{"formula": "C13H11N", "sg": "P21", "xc": "r2SCAN+rVV10", "valence-band separation Ev1 − Ev2 [eV]": 0.04}
{"formula": "SrCu2GeS4", "sg": "Pmn2_1, orthorhombic", "xc": "r²SCAN", "valence-band separation Ev1 − Ev2 [eV]": 0.09}
{"formula": "Na2LiI2Br", "sg": "Cmc21", "xc": "r2SCAN+rVV10", "valence-band separation Ev1 − Ev2 [eV]": 0.00}
{"formula": "ordered Ba0.5Sr0.5Cl2", "sg": "R-3m, rhombohedral", "xc": "r2SCAN+rVV10", "valence-band separation Ev1 − Ev2 [eV]": 0.11}
{"formula": "(NH4)2S2O5", "sg": "Pnma, orthorhombic", "xc": "r2SCAN+rVV10", "valence-band separation Ev1 − Ev2 [eV]": 0.00}
{"formula": "LiSnSbS4", "sg": "Imma, orthorhombic", "xc": "r²SCAN", "valence-band separation Ev1 − Ev2 [eV]": 0.06}
{"formula": "Y3Ga5TiO14", "sg": "P321, trigonal", "xc": "r²SCAN", "valence-band separation Ev1 − Ev2 [eV]": 0.09}
{"formula": "C8H12O2", "sg": "P2_1, monoclinic", "xc": "r2SCAN+rVV10", "valence-band separation Ev1 − Ev2 [eV]": 0.00}
{"formula": "C6H4Cl8N2P4", "sg": "P2_1/c, monoclinic", "xc": "r2SCAN+rVV10", "valence-band separation Ev1 − Ev2 [eV]": 0.10}
{"formula": "LiBaHoTe3", "sg": "Cmcm, orthorhombic", "xc": "r2SCAN+rVV10", "valence-band separation Ev1 − Ev2 [eV]": 0.01}
{"formula": "Rb2U3O8(IO3)4", "sg": "P-1, triclinic", "xc": "r²SCAN", "valence-band separation Ev1 − Ev2 [eV]": 0.34}
{"formula": "C12H6F4", "sg": "P-1, triclinic", "xc": "r2SCAN+rVV10", "valence-band separation Ev1 − Ev2 [eV]": 0.48}
{"formula": "GaAtBr", "sg": "P1", "xc": "r2SCAN+rVV10", "valence-band separation Ev1 − Ev2 [eV]": 0.18}
{"formula": "Hf3Ni4As4", "sg": "I-42m, tetragonal", "xc": "r²SCAN", "valence-band separation Ev1 − Ev2 [eV]": 0.00}
{"formula": "Rb2SrCd2S4", "sg": "C2/m, monoclinic", "xc": "r2SCAN+rVV10", "valence-band separation Ev1 − Ev2 [eV]": 0.06}
{"formula": "Mg2ScNbN4", "sg": "P2/m", "xc": "r²SCAN", "valence-band separation Ev1 − Ev2 [eV]": 0.00}
{"formula": "C20H38N2O8", "sg": "P-1", "xc": "r2SCAN+rVV10", "valence-band separation Ev1 − Ev2 [eV]": 0.04}
{"formula": "RaIn2F8", "sg": "C2/m, monoclinic", "xc": "r²SCAN", "valence-band separation Ev1 − Ev2 [eV]": 0.34}
{"formula": "CsBi(SO4)2", "sg": "R-3, rhombohedral", "xc": "r²SCAN", "valence-band separation Ev1 − Ev2 [eV]": 0.32}
{"formula": "Li2ZrF6", "sg": "P2_1/c, monoclinic", "xc": "r²SCAN", "valence-band separation Ev1 − Ev2 [eV]": 0.00}
{"formula": "CsCuZrS3", "sg": "Cmcm, orthorhombic", "xc": "r²SCAN", "valence-band separation Ev1 − Ev2 [eV]": 0.28}
{"formula": "C18H54B2P2Si4", "sg": "P-1, triclinic", "xc": "r2SCAN+rVV10", "valence-band separation Ev1 − Ev2 [eV]": 0.14}
{"formula": "NaBiPo2", "sg": "R-3m", "xc": "r2SCAN+rVV10", "valence-band separation Ev1 − Ev2 [eV]": 0.08}
{"formula": "Cs3TaF8", "sg": "P6_3mc, hexagonal", "xc": "r²SCAN", "valence-band separation Ev1 − Ev2 [eV]": 0.06}
{"formula": "SrTe2", "sg": "Pnma, orthorhombic", "xc": "r2SCAN+rVV10", "valence-band separation Ev1 − Ev2 [eV]": 0.24}
{"formula": "BaHg2O2Cl2", "sg": "P4/mbm, tetragonal", "xc": "r²SCAN", "valence-band separation Ev1 − Ev2 [eV]": 0.00}
{"formula": "Ca2Cu2ThS5", "sg": "C2/m", "xc": "r²SCAN", "valence-band separation Ev1 − Ev2 [eV]": 0.00}
{"formula": "GeO2", "sg": "P1, triclinic", "xc": "r²SCAN", "valence-band separation Ev1 − Ev2 [eV]": 0.02}
{"formula": "Cs2NaGa3F12", "sg": "R-3m", "xc": "r²SCAN", "valence-band separation Ev1 − Ev2 [eV]": 0.00}
{"formula": "NaBaYBr6", "sg": "P-31c", "xc": "r2SCAN+rVV10", "valence-band separation Ev1 − Ev2 [eV]": 0.00}
{"formula": "Pb3O2Br2", "sg": "Pnma", "xc": "r2SCAN+rVV10", "valence-band separation Ev1 − Ev2 [eV]": 0.00}
{"formula": "AgBiMo2O8", "sg": "I-4, tetragonal", "xc": "r²SCAN", "valence-band separation Ev1 − Ev2 [eV]": 0.04}